Computed values

Interstitial Ga in InGa3N4 (P-43m) (in equilibrium with the phases into which the crystal would decompose) was studied in r²SCAN with HSE06 band edges (remark: further charges may be stable), where its formation energy for E_F in the middle of the band gap equals 3.46 eV.
Within r²SCAN+rVV10, SSe3SnZr (No. 31) is found to have a computed monolayer energy gap of 0.12 eV, a computed lowest single-layer direct bandgap of 0.82 eV and a computed monolayer bandgap with SOC of 0.06 eV.
The Pb vacancy in Pb2Te3 (No. 15) (at the allowed chemical potentials that minimize its formation energy) was studied in r²SCAN+rVV10 with HSE06 band edges (remark: further charges may be stable), where its formation energy for E_F in the middle of the band gap equals -0.15 eV.
Within r2SCAN, the Al-S pair (Al_Ga–S_N) in GaN is found to have a lowest obtained energy ΔE_min at 3.23 Å defect spacing and charge +1, measured from the closest-pair configuration of -0.07 eV, a lowest obtained energy ΔE_min at 3.73 Å defect spacing and charge +1, measured from the closest-pair configuration of -0.09 eV, a lowest obtained energy ΔE_min at 3.74 Å defect spacing and charge +1, measured from the closest-pair configuration of -0.10 eV and a lowest obtained energy ΔE_min at 4.54 Å defect spacing and charge +1, measured from the closest-pair configuration of -0.11 eV.
the GeLa4Sb2Se(100) surface (No. 10) (terminated by half a layer of SbSe over 2 La) was studied in r²SCAN+rVV10, where its electron work function equals 4.75 eV.
Within r²SCAN with HSE06 band edges, a native vanadium interstitial in CaO6V2 (No. 12) is found to have an unpaired-spin count for q = +5 of 0.00, an unpaired-spin count for q = +4 of 1, an unpaired-spin count for q = +3 of 2, an unpaired-spin count for q = +2 of 3, an unpaired-spin count for q = +1 of 4 and an unpaired-spin count for q = 0 of 3.
Within r²SCAN with HSE06 band edges, H in an interstitial position in O4TiZn2 (No. 95) is found to have an unpaired-spin count for q = +1 of 0.00, an unpaired-spin count for q = 0 of 1 and an unpaired-spin count for q = -1 of 0.00.
N on the O site in Ba2O8Si3 (No. 4) (Wyck. 2a, frac. coords. 0.5 0.36 0.71) was studied in r²SCAN with HSE06 band edges, where its emission bandwidth at 300 K for electron capture by a center of charge 0 equals 0.83 eV.
Within r²SCAN+U, the Cl9RbW3(10-10) surface (No. 147) (terminated by 2 Cl over Cl, from the bulk band edges) is found to have an ionisation energy of 6.54 eV.
the Ag3F2Se(010) surface (No. 71) (terminated by Ag3F2Se over Ag3F2Se) was studied in r2SCAN, where its E_surf equals 0.31 J m⁻².
the O8Pt3Sr2(20-25) surface (No. 166) (terminated by Sr over 4 O) was studied in r2SCAN, where its outward displacement of the outermost Sr atoms relative to the slab centre equals -0.24 Å.
The S vacancy in olivine-type Ca2S4Si (on the 8d position, fractional coordinates 0.17, 0.54, 0.27) was studied in r²SCAN with HSE06 band edges (remark: further charges may be stable), where its charge-state transition level (2+/+) referenced to the VBM equals 1.49 eV, its charge-state transition level (2+/+) under the CBM equals 2.76 eV, its charge-state transition level (+/0) referenced to the VBM equals 1.84 eV and its charge-state transition level (+/0) under the CBM equals 2.42 eV.